amorphous InGaZnO4, Ga atom (bonded to 5 O; 3.55 Å from the defect) at an O vacancy holding one H (charge +1; as H on metal; the missing O was bonded to 1 In, 1 Ga and 2 Zn; nearest metals Ga at 2.0 Å, Zn at 2.2 Å, Zn at 2.4 Å, In at 3.0 Å and Ga at 3.1 Å) by HSE06 on r²SCAN geometries (remark: such values missed their lab check; a learned potential made the glass) => C_Q (e²qQ/h) of ⁷¹Ga -26.8 MHz